{"formula": "monoclinic YInGa4Al2N8", "sg": "Pm", "xc": "GGA-PBEsol", "mass per unit volume [g/cm³]": 5.447, "nearest-neighbor distance averaged over all atoms [angstrom]": 1.944, "lattice parameter along the a axis [angstrom]": 5.700, "lattice constant b [angstrom]": 3.267, "unit-cell parameter c [angstrom]": 10.62, "cell angle beta (conventional cell) [°]": 90.24}
{"formula": "L11 AgSbTe2(11-20)", "case": "8.7 Å slab", "xc": "GGA-PBE", "ionization energy [eV]": 4.3}
{"formula": "hexagonal La2O3(11-20)", "sg": "P-3m1", "case": "3.9 Å slab", "xc": "GGA-PBE", "EA [eV]": 1.3, "experiment": "La2O3 (P-3m1): electron affinity 1.9 eV"}
{"formula": "orthorhombic MnFe2Co(010)", "sg": "Imm2", "case": "4.0 Å slab", "xc": "r²SCAN", "net magnetic moment μ [μB/atom]": 2.9}